We ran LDA on Zn substituting for Al (site 3 of 5) in GaAl5As4Sb2 [P1] (1 in 10) (remark: doubtful: it includes the strain energy of another functional's geometry) and found that its ΔE_sub is 0.86 eV. We ran optB88-vdW on As at the S position (site 4 of 4) in triclinic Sn2S2SeTe [No. 1] (1 out of 8) (remark: doubtful: it includes the strain energy of another functional's geometry) and found that its ΔE_sub is 1.02 eV. We ran LDA on Ta at the Ti position (site 2 of 2) in rhombohedral WTi3C4 [No. 166] (1 out of 12) (remark: doubtful: it includes the strain energy of another functional's geometry) and found that its ΔE_sub is 0.15 eV. When S at the N position (site 4 of 4) in rhombohedral GeSi2N4 [No. 160] (1 out of 16) is calculated with PBE+D3 (remark: doubtful: it includes the strain energy of another functional's geometry), the ΔE_sub is 3.78 eV. We ran optB88-vdW on Ga at the Si position (site 1 of 3) in rhombohedral ordered Sn0.125Si0.375Ge0.5 [No. 160] (1 out of 12) (remark: doubtful: it includes the strain energy of another functional's geometry) and found that its ΔE_sub is -0.34 eV. We ran LDA on Mo at the Ti position in trigonal HfZrTiN3 [No. 156] (1-in-4 doping, with +3% equibiaxial strain parallel to (0001)) (remark: doubtful: it includes the strain energy of another functional's geometry) and found that its ΔE_sub is 2.74 eV. When Hg at the B position in tetragonal BPS4 [No. 82] (1 out of 5) is calculated with r2SCAN, the ΔE_sub is 2.45 eV. When Cu at the Hg position in cubic HgTe [No. 216] (1 out of 16) is calculated with MACE-MPA-0 (machine-learned potential), the ΔE_sub is 0.12 eV. We ran PBE on Sb at the Ge position in monoclinic ordered Si0.5Ge0.125Sn0.375 [No. 8] (1 out of 4) and found that its ΔE_sub is 0.57 eV. When Al at the Ge position (next to 3 S) in orthorhombic ordered GeS0.5Se0.5 [No. 31] (1 out of 16) is calculated with MACE-MPA-0 (machine-learned potential) (remark: doubtful: it includes the strain energy of another functional's geometry), the ΔE_sub is -0.43 eV. We ran SevenNet-0 (machine-learned potential) on Ga substituting for Al (site 5 of 5) in WMoAl10 [P312] (1 in 30) and found that its ΔE_sub is 0.22 eV. When In substituting for Si in SiGe [Pmma] (1 in 16) is calculated with PBE (remark: doubtful), the ΔE_sub is 0.87 eV. We ran r2SCAN on Mn at the Ru position in hexagonal LiRuN [No. 186] (1 in every 8, with +1.6% equibiaxial strain parallel to (0001) in the ordered crystal's frame) (remark: doubtful: it includes the strain energy of another functional's geometry) and found that its ΔE_sub is -0.07 eV. When B at the C position (site 1 of 2) in rhombohedral Zr5Al2C3 [No. 166] (1 out of 9) is calculated with PET-MAD-S 1.6 (machine-learned potential), the ΔE_sub is 1.39 eV. When Ru at a substitutional site in tetragonal Fe [No. 139] (1 out of 32) is calculated with MACE-MPA-0 (machine-learned potential) (remark: doubtful), the ΔE_sub is 0.44 eV. We ran PET-OMAD-S (machine-learned potential) on Si at the Ga position in alpha-Ga2O3 [No. 167] (1 out of 16) and found that its ΔE_sub is -1.22 eV. When Sb at the S position (site 4 of 4) in rhombohedral ordered W0.5Mo0.5S2 [No. 160] (1 out of 16) is calculated with r2SCAN+D3(BJ), the ΔE_sub is 2.64 eV. When Ni at the Co position in a sheet of NbCoTe2 (1 out of 8) is calculated with PBE (remark: doubtful: it includes the strain energy of another functional's geometry), the ΔE_sub is -0.55 eV. We ran rev-vdW-DF2 on Fe substituting for Mo (site 1 of 2) in WMo3S8 [Imm2] (1 in 6) and found that its ΔE_sub is 2.84 eV. We ran SevenNet-l3i5 (machine-learned potential) on Ti at the Al position in monoclinic Sc2AlInN4 [No. 10] (1 out of 4) and found that its ΔE_sub is -1.38 eV. We ran PET-OMat-S+D3(BJ) (machine-learned potential) on P substituting for S (next to 1 Mo and 2 W) in WMoSSe3 [Cm] (1 in 4) and found that its ΔE_sub is 1.45 eV. We ran r2SCAN on Zr at the Ta position (site 1 of 3) in rhombohedral TiTa3C3 [No. 160] (1 out of 12) and found that its ΔE_sub is -0.35 eV. When Cd at the Al position in hexagonal LaNi4Al [No. 187] (1 out of 6) is calculated with r2SCAN (remark: doubtful: it includes the strain energy of another functional's geometry), the ΔE_sub is 1.48 eV. When Zr at the Nb position in hexagonal NbMo3N4 [No. 187] (1 out of 4) is calculated with PET-OMAD-S (machine-learned potential), the ΔE_sub is -0.46 eV. We ran PBEsol on N substituting for C (site 3 of 10) in TiSiC2 [Cm] (1 in 20) (remark: doubtful: it includes the strain energy of another functional's geometry) and found that its ΔE_sub is -3.16 eV. We ran r2SCAN on P substituting for S (next to 2 Zn) in MgCd2ZnS2O2 [Amm2] (1 in 8) (remark: doubtful: it includes the strain energy of another functional's geometry) and found that its ΔE_sub is 2.81 eV. When As at the Se position in trigonal ordered NbS1.5Se0.5 [No. 156] (1 out of 4) is calculated with optB88-vdW (remark: doubtful: it includes the strain energy of another functional's geometry), the ΔE_sub is 1.64 eV. We ran PW91 on Hf at the Zr position (next to 6 Ge and 4 Si) in monoclinic ZrTiSi2Ge2 [No. 3] (1 out of 4) (remark: doubtful: it includes the strain energy of another functional's geometry) and found that its ΔE_sub is 0.24 eV. When Cl substituting for S in ScS [R-3m] (under +3% of biaxial strain in the (111) plane, 1 in 16) is calculated with PBE, the ΔE_sub is 1.27 eV. We ran PBEsol on Sb substituting for Sn (site 2 of 2) in Ag5CuSn2 [Pm] (1 in 8) and found that its ΔE_sub is 0.32 eV. We ran SCAN on Al substituting for C in C [Ia-3] (1 in 32) (remark: doubtful: it includes the strain energy of another functional's geometry) and found that its ΔE_sub is 5.18 eV. We ran SevenNet-0 (machine-learned potential) on Pb at the Cu position in hexagonal CuAl [No. 187] (1 out of 18) (remark: doubtful: it relaxed to a cell whose proportions differ from the given one's by over 8%) and found that its ΔE_sub is 1.69 eV.